DFT results

| formula | symmetry | case | method | result |
|---|---|---|---|---|
| TaMoS3Se | P3m1 | - | vdW-DF2 | DOS within ~0.4 eV of EF 0.361 states/eV per atom |
| (010)-oriented TiMo₃CN surface | Imm2 | 4.2 Å thick layer | GGA-PBE | DOS within ~0.2 eV of EF 0.659 states/eV per atom |